Computed values

Y2LaSi6 (space group P6/mmm) | OFR2 (remark: doubtful) | density of states within about 0.2 eV of the Fermi level 0.522 states/eV per atom
CaYSb (space group P4/nmm) | PBEsol (remark: doubtful) | Drude plasma energy (along c) 1.772 eV | resistivity times mean free path, ρλ (along c) 35.20 10⁻¹⁶ Ω m²
In4PAsSb2 (space group I-4) | HSE06 | calculated band gap 0.47 eV
Ga2NP (space group P3m1) | HISS | calculated smallest direct gap 0.156 eV
ordered In0.25Al0.75As (space group Pmm2) | PBEsol+D3(BJ) | calculated smallest direct gap 1.338 eV
ZrRuFeGe (space group F-43m) | AM05 (remark: without LO-TO splitting) | highest zone-center phonon 241 cm⁻¹
HgAlSI (space group P3m1) | DD-RSH-CAM | calculated smallest direct gap 2.019 eV
In7Sn3 (space group C2/m) | HSE06 | formation energy 0.05 eV per atom